Simulation summary

Task: estimate the rev-vdW-DF2 result for 1T-NbTe₂ (P3̄m1, trigonal).
Answer: minimum optical phonon frequency ω_min at the Γ point (imaginary modes negative) 106.0 1/cm

Task: estimate the PBEsol result for BCT-ZnO (uniaxial strain ε = -1.5% along [100]).
Answer: minimum optical phonon frequency ω_min at the Γ point (imaginary modes negative) 42.72 1/cm

Q: What does Tersoff (force field) give for wurtzite GaAs (P6₃mc, hexagonal) (biaxial ε∥ = -0.75%, (0001) plane)?
A: The minimum optical phonon frequency ω_min at the Γ point (imaginary modes negative) is 93.54 1/cm.

Task: estimate the PET-OMAD-S (machine-learned potential) result for NiAs-type MoN (P63/mmc) (-3% uniaxial strain along [1-100]).
Answer: minimum optical phonon frequency ω_min at the Γ point (imaginary modes negative) 172.9 1/cm

Task: estimate the PBEsol result for theta-Ga₂Cu (biaxial ε∥ = -2.25%, (001) plane).
Answer: minimum optical phonon frequency ω_min at the Γ point (imaginary modes negative) 71.55 1/cm

Q: What does SevenNet-l3i5 (machine-learned potential) give for CdAlInO₄ (R3m, rhombohedral) (constrained to the InAlZnO₄ lattice)?
A: The minimum optical phonon frequency ω_min at the Γ point (imaginary modes negative) is 55.80 1/cm.

Q: What does PBEsol give for Zn₂La (P6/mmm, hexagonal) (+2.25% [11̄00]/[0001] shear strain)?
A: The minimum optical phonon frequency ω_min at the Γ point (imaginary modes negative) is 119.3 1/cm.

Q: What does SevenNet-0 (machine-learned potential) give for Ta₂AsP (P6̄m2, hexagonal) (uniaxial strain ε = +2% along [112̄0])?
A: The minimum optical phonon frequency ω_min at the Γ point (imaginary modes negative) is 106.2 1/cm.